When the recoil ejection of F from the surface of initially bare diamond(100), with symmetric dimers (2×1), then modified (added F: 7.9 per nm²) (kick along the outward normal to the F atom, which has 1 F-C bond to the surface and is outermost, 1.01 nm² cell at 0 K, one trajectory after a recoil of 5.645 eV) is calculated with r2SCAN molecular dynamics, the F kinetic energy perpendicular to the surface at 7.58 fs is 3.79 eV, the F kinetic energy perpendicular to the surface at 17.68 fs is 1.75 eV, the F kinetic energy perpendicular to the surface at 32.22 fs is 0.83 eV and the F kinetic energy perpendicular to the surface at 50.41 fs is 0.53 eV.